formula	space group	case	method	result
tetragonal Al2TeSe4	I4/m	-1% strain applied along the [110] axis	PBEsol+D3(BJ)	strain energy per atom 0.454 meV per atom; stress along the uniaxial loading direction (positive for tension) -0.602 GPa
thortveitite (scandium disilicate)	C2/m	(100)-plane biaxial strain: +3%, cell clamped out of plane	HSE06 hybrid DFT	computed band gap Eg 6.0 eV
orthorhombic CsTlSnCl5Br	Imm2	-	DFT-LDA	average electron effective mass 0.35 m0
TiRe	Pm-3m	-	DFT (PBEsol)	electron-phonon coupling constant λ 0.305; 300 K electron mean free path 12.32 nm